Calculated properties

Formula & Theory & Remark & Result \\
\hline
one Mo adatom on the Cu(110) surface biaxially compressed by 1.5% & transition-state theory on RPBE with r²SCAN+rVV10's prefactor & not checked against measurements; the adatom is metastable, as it's lower once it enters or rearranges the surface; functionals disagree on its spin & adatom hop rate per path along the easy diffusion direction at 25 °C 6e+09 s⁻¹; adatom hop rate per path along the easy diffusion direction at 100 °C 1.8e+10 s⁻¹; adatom hop rate per path along the easy diffusion direction at 250 °C 6.6e+10 s⁻¹ \\
a single Mo adatom on Ru(0001) with Co in a quarter of its top layer & transition-state theory on r²SCAN+rVV10 with PBEsol's prefactor & not checked against measurements; the added element's arrangement is assumed & adatom hop rate per path along the easy diffusion direction at 25 °C 6.7 s⁻¹; adatom hop rate per path along the easy diffusion direction at 100 °C 1500 s⁻¹; adatom hop rate per path along the easy diffusion direction at 250 °C 680000 s⁻¹; adatom hop rate per path along the easy diffusion direction at 400 °C 2e+07 s⁻¹ \\
a single Ru adatom on W(100) & transition-state theory on r²SCAN+rVV10 & this method missed its lab check on barriers; the slab's magnetism may be an artefact & adatom hop rate per path along the easy diffusion direction at 25 °C 3.2e-13 s⁻¹; adatom hop rate per path along the easy diffusion direction at 100 °C 3.2e-08 s⁻¹; adatom hop rate per path along the easy diffusion direction at 250 °C 0.016 s⁻¹; adatom hop rate per path along the easy diffusion direction at 400 °C 23 s⁻¹ \\
ruthenium adatom on molybdenum (110) & transition-state theory on RPBE with r²SCAN+rVV10's prefactor & the same calculation in r2SCAN+rVV10 missed its lab check on barriers & adatom hop rate per path along the easy diffusion direction at 25 °C 5.4 s⁻¹; adatom hop rate per path along the easy diffusion direction at 100 °C 1100 s⁻¹; adatom hop rate per path along the easy diffusion direction at 250 °C 500000 s⁻¹; adatom hop rate per path along the easy diffusion direction at 400 °C 1.5e+07 s⁻¹ \\